Simulation summary

With r2SCAN+rVV10, we obtain for a Pca2_1 ZrO2 (001) slab in vacuum (6 cation layers) (polar axis c, 1×2 cell, 2 OH⁻ on the positive face and 2 H⁺ on the negative face, co-doped with 1 La for Zr and 1 F for O per 53 Å² cell, dopants in the outermost cation layer at the positive face) (remark: not checked against measurements) a distance between the closest pair of La and F atoms of 2.64 Å and an average change in the vectors between bonded atoms far from any dopant of 0.01 Å.